First-principles data

Crystal  Space group  Case  Method  Remark  Result
CsAuHgS2  Cmme  -  WC  doubtful  electron effective mass 0.52 m_e
C8H7NSe2  P21  -  r2SCAN+D4  -  volume 11.9 Å³/atom
C12H16Cl4N2O6Pt  P-1  at 4 GPa  HSE06+D3(BJ)  -  calculated smallest direct gap 2.686 eV
Mo4Bi3LuN12  C2  -  r2SCAN  -  electron effective mass 1.47 m_e
zirconium trisulphide  Cmcm  +1.5% uniaxial strain along [001]  GFN1-xTB (tight binding)  doubtful: it relaxed to a cell whose proportions differ from the given one's by over 8%  electron effective mass 0.59 m_e
Ta5WMo6  Immm  -  PBEsol  -  density of states within about 0.4 eV of the Fermi level 0.598 states/eV per atom; shear modulus (Hill average) 105.5 GPa; Young's modulus (Hill average) 278.5 GPa; Poisson's ratio (Hill average) 0.319; longitudinal speed of sound in a polycrystal 5.283 km/s; transverse speed of sound in a polycrystal 2.722 km/s
Sn5Se6  R-3m  +2% biaxial strain in the (0001) plane, other dimensions held  rev-vdW-DF2  -  calculated band gap 0.00 eV
Al3InP4S12Se4  P1  -  SevenNet-0+D3(BJ) (machine-learned potential)  -  formation energy -0.55 eV/atom
GaCd2AgTe4  I-42m  -  rVV10  -  calculated band gap 0.37 eV
GaMg2Zr  I4/mmm  -  HISS+SOC  -  density of states within about 0.2 eV of the Fermi level 0.562 states/eV per atom; mean Fermi velocity 5.392 10⁵ m/s
Ga2Pd4Mg3  P-3m1  +2.4% biaxial strain in the (0001) plane  r2SCAN  -  density of states within about 0.2 eV of the Fermi level 0.345 states/eV per atom; mean in-plane stress, positive in tension 4.968 GPa
Ta7V  Pmmm  -  MACE-MPA-0 (machine-learned potential)  without LO-TO splitting  highest zone-center phonon 174 cm-1
AlGa2InSb4  I-4  -  MACE-MPA-0 (machine-learned potential)  -  bulk modulus 48 GPa
calcium disulphide  C2/c  -  MACE-MPA-0 (machine-learned potential)  -  shear modulus (Hill average) 21.59 GPa; Young's modulus (Hill average) 56.23 GPa; Poisson's ratio (Hill average) 0.302; longitudinal speed of sound in a polycrystal 5.471 km/s; transverse speed of sound in a polycrystal 2.914 km/s; elastic Debye temperature 342.4 K
Al2CrZr3C2  P3m1  -  vdW-DF  -  magnetic moment 0.19 μB/atom
Ag2Nb  Immm  -  HSE06  -  calculated band gap 0.00 eV
Ni3W  Pm-3n  -  EAM (force field)  without LO-TO splitting  highest zone-center phonon 359 cm-1
Ag3TaSSe3  R3m  +2% biaxial strain in the (11-20) plane  PET-OMat-S (machine-learned potential)  -  energy relative to the unstrained cell 2.747 meV/atom; mean in-plane stress, positive in tension 0.710 GPa
CdAuY2  Fm-3m  -  PET-MAD-S 1.6 (machine-learned potential)  -  shear modulus (Hill average) 26.61 GPa; Young's modulus (Hill average) 70.88 GPa; elastic constant C11 95.57 GPa; elastic constant C12 57.40 GPa; elastic constant C44 33.25 GPa; Poisson's ratio (Hill average) 0.332
Sc4Ca3O9  R3  -  HSE06  -  electron effective mass 2.05 m_e
CuRb2Cs3SbP  R3m  -  PET-OMat-S (machine-learned potential)  -  formation energy -0.29 eV/atom
X2-yttrium oxyorthosilicate  C2/c  +1% biaxial strain in the (010) plane  PET-MAD-S 1.6 (machine-learned potential)  -  energy relative to the unstrained cell 2.131 meV/atom; mean in-plane stress, positive in tension 2.482 GPa
CdZn4Hf6Si  Cmmm  -  PET-MAD-S 1.6 (machine-learned potential)  without LO-TO splitting  highest zone-center phonon 325 cm-1
Ni2Se3  R-3m  -  PET-OMat-S (machine-learned potential)  doubtful: it includes the strain energy of another functional's geometry  formation energy -0.24 eV/atom
B19 MoIr  Pmma  -  OFR2  -  density of states within about 0.2 eV of the Fermi level 0.673 states/eV per atom; mean Fermi velocity 5.506 10⁵ m/s
Sn2VS6  R-3  -  r2SCAN+rVV10  -  formation energy -0.67 eV/atom
xenon  P63/mmc  at 1.5 GPa  EV93  -  hole mass (harmonic mean over directions) 1.398 m_e
CrZr5  Cmmm  -  r2SCAN  doubtful: the cells may be in different spin or electronic states, so their differences needn't come from the stated change  volume 21.9 Å³/atom
Zr2Al2TeSe  P4mm  +2% biaxial strain in the (110) plane  PET-OMat-S (machine-learned potential)  -  volume 22.5 Å³/atom
Al2GeS  I-42d  -  HSE06+BSE  -  median energy of the optical transitions 4.088 eV
Pd2Zr2La  I4/mmm  -  PET-OMat-S (machine-learned potential)  -  lowest optical phonon at the zone centre (negative if imaginary) 84.21 cm⁻¹
thiourea (thiocarbamide) phase VI  -  -  r2SCAN+D3(BJ)  -  longest distance from S to its first shell of neighbours 1.711 Å